We ran LC-ωPBE-D3(BJ)/SMD//B3LYP-D4 on the aqueous oxidation of the Cd-S bond of Cd(OH)(H2O)2-SH (a cluster model of CdS) by Br2 (3 further explicit waters, etchant at 1 mol/L, multistep oxidation) (remark: this method missed its lab check; includes the metal's uptake of water; the metal may hold too few waters) and found that its Gibbs energy of the fourth transition state relative to the separated reactants (Cd-O forms and Cd-S breaks, 25 °C) is -126.8 kJ/mol and its relative Gibbs energy of the post-reaction complex (25 °C, separated reactants as zero) is -165.4 kJ/mol.